Computed values

PBEsol ΔSCF on r2SCAN+rVV10 geometries run on pristine (-111) facet of m-ZrO2, Cl atom (bonded to Si, and to Zr of the surface; one of 3 alike) of intact adsorbed Si2Cl6, surface concentration Γ = 0.75 nm⁻² (remark: not checked against measurements; at best metastable, as a reacted form is lower) finished: Cl 2p3/2 binding energy shift relative to Cl bonded to Si in gas-phase Si2Cl6 = -1.80 eV
HSE06 ΔSCF on r2SCAN+rVV10 geometries run on hydroxylated monoclinic HfO2 (-111) facet with 2.3 terminal OH and 2.3 μ-OH groups per nm², Cl atom (in CH3Cl2Si; bonded to Si, and to Hf of the surface) of reacted SiMeCl3 (split into CH3Cl2Si (on Hf and O) and Cl (on Hf)), surface concentration Γ = 0.76 nm⁻² (remark: not checked against measurements; other products may be lower) finished: core-level Cl 2p3/2 binding-energy shift (relative to Cl bonded to Si in gaseous SiMeCl3) = -1.14 eV
PBEsol ΔSCF on r2SCAN+rVV10 geometries run on Ir(111), with a quarter layer of O in fcc hollows (2×2), Cl atom (bonded to Mo; Cl-Mo 2.26 Å; one of 2 alike) of intact adsorbed MoCl5, coverage 0.98 per nm² (remark: not checked against measurements; may be in another magnetic state; at best metastable, as a reacted form is lower; a bond of the surface opens) finished: BE(Cl 2p3/2) + Φ(adsorbate-free surface) − BE(Cl 2p3/2, Cl bonded to H in HCl gas) = -4.09 eV
RPBE ΔSCF on r2SCAN+rVV10 geometries run on pristine platinum (111) substrate, Cl atom (in ClH2Si; bonded to Si, and to Pt of the surface) of the adsorbed product of the step SiH2Cl2 → SiH2Cl* + Cl*, surface concentration Γ = 0.94 nm⁻² (remark: not checked against measurements; the program warned about the relaxation's electronic state; the product may have lower forms) finished: BE(Cl 2p3/2) + Φ(adsorbate-free surface) − BE(Cl 2p3/2, Cl bonded to Si in SiH2Cl2 gas) = -2.16 eV